Calculations on rhombohedral InBiTeSe in R3m, no. 160 (1:1 superlattice) with DFT-PBEsol yield an elastic Debye temperature of 191.4 K.

With MACE-MPA-0 (machine-learned potential), we obtain for orthorhombic Sr4NiCo3 intermetallic in Pmm2, no. 25 an elastic Debye temperature of 212.0 K.